DFT results

* clean ruthenium (0001) surface, reaction MoOCl4 → MoCl4* + O*, 1.01 nm² surface unit cell: optB88-vdW//r2SCAN+rVV10 (remark: r2SCAN+rVV10 missed its lab check on barriers; a higher saddle may lie on the way; a lower path may exist) transition-state energy referenced to the reactants at infinite separation -3.81 eV, largest barrier from any local minimum along the path 0.16 eV
* amorphous Si3N4 with 4.3 NH2 and 4.3 NH per nm², reaction N-H* + Ru(EtCp)2 → N-Ru(EtCp)* + EtCpH (Ru(EtCp)2 = bis(ethylcyclopentadienyl)ruthenium) at a full inhibitor layer of phenol (bound by phenol → C6H5O* + H*; 1.7 per nm²), 1.16 nm² cell, gas at 10 Pa: transition-state theory on rev-vdW-DF2//r2SCAN+rVV10 (remark: not checked against measurements; its edge-sharing tetrahedra may be unusually reactive; one patch of a glass that a learned potential made; the slab has a lower form; with estimated vibrations) log₁₀ of the net reaction rate per surface site (s⁻¹) at 150 °C, side reactions ignored -21.5, log₁₀ of the net reaction rate per surface site (s⁻¹) at 250 °C, side reactions ignored -17.7, log₁₀ of the net reaction rate per surface site (s⁻¹) at 350 °C, side reactions ignored -15.0
* amorphous Al2O3 with 7.2 OH per 100 Å² of surface, reaction GaCl3 → GaCl2* + Cl* at a full inhibitor layer of aniline (bound by aniline + OH* → C6H6N* + H2O; 4.5 per nm²), less one molecule per cell,, 1.11 nm² surface unit cell: r2SCAN+rVV10 (remark: one patch of a glass that a learned potential made; the slab has a lower form) reacting Ga···O separation at the transition state 2.52 Å, reacting Cl···Al separation at the transition state 2.31 Å, reacting Ga···Cl separation at the transition state 2.45 Å, reacting O···Al separation at the transition state 1.91 Å
* clean tungsten (110) surface, reaction Hf(NMe2)4 → C8H23HfN4* + H* (by C-H scission; Hf(NMe2)4 = tetrakis(dimethylamido)hafnium) at a full inhibitor layer of (tert-butyl)(dimethylamino)dimethylsilane (bound by SiMe2(tBu)(NMe2) → SiC8H20N* + ½ H2; 2.0 per nm²), 1.48 nm² periodic slab, gas held at 10 Pa: transition-state theory on rev-vdW-DF2//r2SCAN+rVV10 (remark: not checked against measurements; the inhibitors move aside, over an unknown barrier; with estimated vibrations) kB T² d ln k/dT for the reaction from the adsorbed state at 250 °C 2.37 eV, log10 k_fwd (k_fwd in s⁻¹, adsorbed reactant) at 250 °C -14.3, log10 of the reaction probability per impingement at T = 250 °C -28.5
* clean (100)-oriented TiN surface, reaction [C6H13BO2]* + Ru(tmm)(CO)3 → [C6H13BO2]Ru(tmm)(CO)2* + CO (Ru(tmm)(CO)3 = tricarbonyl(trimethylenemethane)ruthenium) at a full inhibitor layer of pinacolborane (bound by HBpin → HBpin*; 2.2 per nm²), less one molecule per cell,, 1.78 nm² surface unit cell: rev-vdW-DF2//r2SCAN+rVV10 (remark: not checked against measurements; from a constrained structure, not a true saddle; its electronic state is in doubt) transition-state energy referenced to the reactants at infinite separation 1.72 eV, ETS − EIS, with the adsorbed state as initial state (IS) 2.71 eV
* wurtzite CoO(0001) with 5.7 bridging OH per nm² (a model of cobalt's native oxide), reaction C4H9O3P* + H* → C4H10 + O3P* at a full inhibitor layer of butylphosphonic acid (bound by BuPO3H2 → PC4H10O3* + H*; 2.8 per nm²), 1.40 nm² cell: transition-state theory on rev-vdW-DF2//r2SCAN+rVV10 (remark: r2SCAN+rVV10 missed its lab check on layers' densities and losses; other bonds change too; this method nearly closes the oxide's gap) Arrhenius activation energy Ea,f of the forward step, T = 250 °C 2.74 eV, common logarithm of the forward-reaction rate coefficient in s⁻¹ at 250 °C -12.5
* bare Cu(111), bis(cyclopentadienyl)nickel adsorbed on a full inhibitor layer of aniline (bound by aniline → C6H6N* + ½ H2; 5.4 per nm²), less one molecule per cell,, 1.48 nm² cell: r2SCAN+rVV10 shortest hydrogen–carbon distance, from the molecule to an inhibitor 2.61 Å, z(Ni, precursor) − z(top heavy atom, undisturbed layer) 3.0 Å, net Bader charge of the adsorbed molecule 0.05 e
* amorphous SiO2 with 4.1 OH per 100 Å² of surface, reaction [C6H5O]* + Ru(EtCp)2 → EtCp* + [C6H5O]Ru(EtCp) (Ru(EtCp)2 = bis(ethylcyclopentadienyl)ruthenium) at a full inhibitor layer of phenol (bound by phenol + OH* → C6H5O* + H2O; 4.1 per nm²), 1.45 nm² surface unit cell: r2SCAN+rVV10 (remark: not checked against measurements; from a constrained structure, not a true saddle; one patch of a glass that a learned potential made; the slab has a lower form) transition-state energy referenced to the reactants at infinite separation 4.75 eV, ETS − EIS, with the adsorbed state as initial state (IS) 5.66 eV
* clean molybdenum (110) surface, H2 adsorbed on a full inhibitor layer of 2,2,6,6-tetramethyl-3,5-heptanedione (enol) (bound by Hthd → C11H19O2* + ½ H2; 1.3 per nm²), 1.54 nm² surface unit cell: transition-state theory on rev-vdW-DF2//r2SCAN+rVV10 (remark: r2SCAN+rVV10 missed its lab check on layers' densities and losses; a bond of the adsorbed molecule is much longer than in the gas) Arrhenius activation energy of molecular desorption at 250 °C 0.33 eV, log10 of the molecular desorption rate constant in s⁻¹ at 150 °C 10.6, log10 of the molecular desorption rate constant in s⁻¹ at 250 °C 11.4, log10 of the molecular desorption rate constant in s⁻¹ at 350 °C 11.9, log10 of the molecular desorption rate constant in s⁻¹ at 450 °C 12.2
* Si0.5Ge0.5(100) carrying OH on the Si and H on the Ge of each dimer, alternately on either side of the row, reaction O-H* + RuO4 → O-RuO3(OH)*, 1.22 nm² periodic slab, gas held at 10 Pa: transition-state theory on rev-vdW-DF2//r2SCAN+rVV10 (remark: this method missed its lab check on sticking probabilities; a lower path may exist; a lower, reacted state exists; an electron probably moves on adsorption; one random arrangement of the alloy; the product can fall back, so it assumes a further step that takes 1 s; with estimated vibrations) log₁₀ of the net reaction rate per surface site (s⁻¹) at 150 °C, side reactions ignored -7.7, log₁₀ of the net reaction rate per surface site (s⁻¹) at 250 °C, side reactions ignored -8.9, log₁₀ of the net reaction rate per surface site (s⁻¹) at 350 °C, side reactions ignored -9.6, log₁₀ of the net reaction rate per surface site (s⁻¹) at 450 °C, side reactions ignored -10.1
* amorphous HfO2 with 6.7 OH per 100 Å² of surface, reaction O-H* + GaCl3 → O-GaCl2* + HCl, 1.19 nm² periodic slab, gas held at 10 Pa: transition-state theory on optB88-vdW//r2SCAN+rVV10 (remark: r2SCAN+rVV10 missed its lab check on sticking probabilities; a by-product's leaving isn't counted; a lower path may exist; an upper limit; includes a surface proton's move; one patch of a glass that a learned potential made; the adsorbed product is no minimum; the products lie above the transition state; the saddle covers only an earlier part of the step; with estimated vibrations) log₁₀ of the net reaction rate per surface site (s⁻¹) at 150 °C, side reactions ignored -1.1, log₁₀ of the net reaction rate per surface site (s⁻¹) at 250 °C, side reactions ignored 1.5, log₁₀ of the net reaction rate per surface site (s⁻¹) at 350 °C, side reactions ignored 3.2, log₁₀ of the net reaction rate per surface site (s⁻¹) at 450 °C, side reactions ignored 4.0
* a-WO3:OH (4.1 nm⁻², W native-oxide model) after MoOCl4 chemisorption, O-H* + MoOCl4 → O-MoOCl3* + HCl, reaction MoOCl3* + H2 → MoHCl3(OH)*, 1.46 nm² surface unit cell: r2SCAN+rVV10 (remark: one patch of a glass that a learned potential made; the precursor's own reaction is doubtful) H–O separation at the saddle point for the bond that forms 1.31 Å, Mo–H separation at the saddle point for the bond that forms 1.79 Å, transition-state distance of the cleaved H-H bond 1.00 Å, lower limit of the transition-state imaginary frequency 1522 cm^-1
* amorphous-like RuO2 layer on Ru(0001) with 3.8 surface OH per nm² (modelling Ru's native oxide), MoCl5 adsorbed on a full inhibitor layer of acetylacetone (enol) (bound by Hacac + OH* → C5H7O2* + H2O; 2.5 per nm²), 1.57 nm² periodic slab, gas held at 10 Pa: transition-state theory on rev-vdW-DF2//r2SCAN+rVV10 (remark: not checked against measurements; its electronic state is in doubt; one patch of a glass that a learned potential made; with estimated vibrations) log₁₀ of the equilibrium fractional surface coverage of the undissociated molecule at 400 °C, reactions excluded -3.6
* Si(100)-(2×1), with one H on each dimer atom, carrying the product of Si-H* + Ru(dmpd)2 → Si-Ru(dmpd)* + Hdmpd (with further changes of bonds), reaction RuH(dmpd)* + H2 → RuH2* + Hdmpd, 1.18 nm² surface unit cell: optB88-vdW//r2SCAN+rVV10 (remark: not checked against measurements; a higher saddle may lie on the way; other bonds change too; the precursor's own reaction is doubtful) transition-state energy referenced to the reactants at infinite separation 0.86 eV
* native oxide of molybdenum, modeled as amorphous MoO3 with 4.1 OH per nm², reaction O-[C4H12NSi]* + Hf(NMe2)4 → O-Hf(NMe2)3* + [C4H12NSi]NMe2 (Hf(NMe2)4 = tetrakis(dimethylamido)hafnium) at a full inhibitor layer of bis(dimethylamino)dimethylsilane (bound by SiMe2(NMe2)2 + H* → SiC4H12N* + C2H7N; 2.0 per nm²), 1.46 nm² surface unit cell: r2SCAN+rVV10 (remark: not checked against measurements; a structure isn't fully relaxed; one patch of a glass that a learned potential made) reaction energy with the products still adsorbed, referenced to the separated reactants -1.45 eV
* amorphous Ta2O5 with 4.7 OH per 100 Å² of surface, reaction Ru(cymene)(chd) → Ru(cymene)* + chd (Ru(cymene)(chd) = (1,3-cyclohexadiene)(p-cymene)ruthenium), 1.27 nm² periodic slab, gas held at 10 Pa: transition-state theory on r2SCAN+rVV10 (remark: this method missed its lab check on sticking probabilities; a lower path may exist; one patch of a glass that a learned potential made; the slab has a lower form; with estimated vibrations) log10 of the pre-exponential factor for the reaction from the adsorbed state in s⁻¹ at 250 °C 12.0, log10 k_fwd (k_fwd in s⁻¹, adsorbed reactant) at 250 °C -11.0